formula; symmetry; theory; result; experiment
nickel palladium arsenide (NiPdAs); P4/nmm; r²SCAN; "mass density 9.44 g/cm3; decomposition energy ΔE_d (compound minus competing phases) 26 meV atom⁻¹; atomization energy per atom 4.18 eV/atom; DOS at E_F 0.77 per eV per atom"; NiPdAs (majakite): density = 10.5 g/cm³ (calculated from cell, X-ray)
tungsten manganese boride (WMnB); Fmmm; r²SCAN; magnetic moment 0.00 Bohr magnetons per atom; -
LiCuMg3Ni3O8; C2/m; r²SCAN+U; magnetic moment 0.23 Bohr magnetons per atom; -
half-Heusler MnAuSn; -; r²SCAN; ΔE_f -0.26 eV/atom; -